Simulation summary

formula & space group & system & theory & remark & result \\
\hline
L12 Zn$_3$Ti & - & [110] axis strained uniaxially by +2% & LDA & - & density of states within about 0.2 eV of the Fermi level 0.716 states/eV per atom; mean Fermi velocity 3.606 10⁵ m/s; energy relative to the unstrained cell 1.212 meV/atom; uniaxial stress, positive in tension 1.618 GPa \\
ZrFe$_2$Si$_2$ & I4/mmm & - & rev-vdW-DF2 & - & density of states within about 0.2 eV of the Fermi level 0.721 states/eV per atom \\
B2 RhZr & - & - & LDA & doubtful & density of states within about 0.2 eV of the Fermi level 1.058 states/eV per atom; mean Fermi velocity 4.761 10⁵ m/s \\
Pt3Ge & C2/m & at 3 GPa & PBEsol & doubtful & density of states within about 0.2 eV of the Fermi level 0.230 states/eV per atom \\
NiPdSi$_2$ & Pmn2$_1$ & - & r2SCAN & - & density of states within about 0.2 eV of the Fermi level 0.249 states/eV per atom \\
L12 Au$_3$Pd & Pm$\bar{3}$m & [001] axis strained uniaxially by -1.5% & TPSS & doubtful & density of states within about 0.2 eV of the Fermi level 0.310 states/eV per atom \\
Cu4CoNiSn2 & Amm2 & +2.4% uniaxial strain along [001] & LDA & - & density of states within about 0.2 eV of the Fermi level 0.571 states/eV per atom; energy relative to the unstrained cell 3.120 meV/atom; uniaxial stress, positive in tension 3.137 GPa \\
NbS$_2$ & - & isolated sheet & PBE & - & density of states within about 0.2 eV of the Fermi level 0.904 states/eV per atom; mean in-plane Young's modulus of the sheet 88.95 N/m \\
TaSe$_2$ & - & isolated sheet, +2% in-plane uniaxial strain perpendicular to the shortest lattice vector & PW91 & - & density of states within about 0.2 eV of the Fermi level 0.796 states/eV per atom \\
Sb2V2P3Cl3 & Pmm2 & - & PBEsol & - & density of states within about 0.2 eV of the Fermi level 0.669 states/eV per atom; spin polarisation near the Fermi level 39.90 %; largest spin moment on one atom 1.713 μB \\
FeMo$_2$ & Fmmm & [001] axis strained uniaxially by +3% & vdW-DF-C09 & - & density of states within about 0.2 eV of the Fermi level 0.685 states/eV per atom; mean Fermi velocity 5.284 10⁵ m/s; spin polarisation near the Fermi level 8.41 %; largest spin moment on one atom 2.290 μB \\
Zr6GaSn & P-6m2 & on the lattice of Ti6GaSn & PBE & - & density of states within about 0.2 eV of the Fermi level 0.562 states/eV per atom \\
TaLaMg$_2$O$_6$ & P4/mmm & - & r2SCAN & - & density of states within about 0.2 eV of the Fermi level 0.165 states/eV per atom \\
Fe$_2$Pt$_3$Co$_3$ & R3m & - & PBE & - & density of states within about 0.2 eV of the Fermi level 1.038 states/eV per atom; spin polarisation near the Fermi level -63.32 %; largest spin moment on one atom 2.866 μB \\
Cu$_3$CdS$_4$ & P4mm & - & LDA & - & density of states within about 0.2 eV of the Fermi level 0.351 states/eV per atom \\
CeB$_6$ & Pm$\bar{3}$m & - & revPBE+U & doubtful & density of states within about 0.2 eV of the Fermi level 0.779 states/eV per atom; spin polarisation near the Fermi level 70.05 % \\
Pb2SbNbO6 & Pmm2 & - & PBEsol & - & density of states within about 0.2 eV of the Fermi level 0.212 states/eV per atom \\
Cr$_2$SrBaO$_6$ & Fm$\bar{3}$m & biaxially strained by +1% in the (001) plane & vdW-DF2 & - & density of states within about 0.2 eV of the Fermi level 0.758 states/eV per atom; largest spin moment on one atom 1.690 μB \\
HfZr2Nb2N5 & R3m & at 16 GPa & PW91 & - & density of states within about 0.2 eV of the Fermi level 0.336 states/eV per atom \\
Ga$_2$In$_2$N$_3$Sb & Amm2 & - & r2SCAN & - & density of states within about 0.2 eV of the Fermi level 0.185 states/eV per atom \\
NbScSi$_2$ & Pmc2$_1$ & -1.5% biaxial strain in (001), no Poisson relaxation & LDA & - & density of states within about 0.2 eV of the Fermi level 0.258 states/eV per atom \\
Ga$_2$TlSb$_3$ & I$\bar{4}$m2 & - & r2SCAN & - & density of states within about 0.2 eV of the Fermi level 0.023 states/eV per atom \\
Al$_6$NbMo & C2/m & P = 8 GPa & PBEsol & - & density of states within about 0.2 eV of the Fermi level 0.405 states/eV per atom \\
NiPdCoFe$_3$ & Cm & [001] axis strained uniaxially by -1.2% & PBEsol & - & density of states within about 0.2 eV of the Fermi level 0.822 states/eV per atom; spin polarisation near the Fermi level -55.14 %; largest spin moment on one atom 2.684 μB; energy relative to the unstrained cell 1.164 meV/atom; uniaxial stress, positive in tension -2.949 GPa \\
Ga$_2$NP & P3m1 & P = 2.5 GPa & LAK & - & density of states within about 0.2 eV of the Fermi level 0.045 states/eV per atom \\
CSi$_7$ & Cm & +1.5% biaxial strain in (001), no Poisson relaxation & PBEsol & - & density of states within about 0.2 eV of the Fermi level 0.068 states/eV per atom; energy relative to the unstrained cell 6.035 meV/atom; mean in-plane stress, positive in tension 3.635 GPa \\
Nb$_3$ZrSi$_4$ & Pmm2 & - & RPBE & - & density of states within about 0.2 eV of the Fermi level 0.490 states/eV per atom \\
NiCoMn$_2$Sb$_2$ & R3m & P = 12 GPa & PW91 & - & density of states within about 0.2 eV of the Fermi level 0.317 states/eV per atom; spin polarisation near the Fermi level 99.74 %; largest spin moment on one atom 3.297 μB \\
monoclinic CoGe & C2/m & +1.5% shear, axes [010] and [100] & PBE & - & density of states within about 0.2 eV of the Fermi level 0.592 states/eV per atom; energy relative to the unstrained cell 0.911 meV/atom; shear stress 1.434 GPa \\
Hf$_2$CN & R$\bar{3}$m & biaxially strained by -1% in the (0001) plane & PBE & - & density of states within about 0.2 eV of the Fermi level 0.216 states/eV per atom; mean Fermi velocity 9.238 10⁵ m/s \\
Al$_2$Co & Cmcm & - & PBE & - & density of states within about 0.2 eV of the Fermi level 0.486 states/eV per atom \\
YGaS2H2 & Pmm2 & on the lattice of YGaSe2H2 & PBE & - & density of states within about 0.2 eV of the Fermi level 0.422 states/eV per atom \\